First-principles data

compound	space group	case	functional	theoretical E_g [eV]
WMoS3Te	Pm, No. 6	2D form, 1 layer	evGW0@r2SCAN	2.49
Cd2V2O7	C2/m, No. 12	-	B3LYP	4.15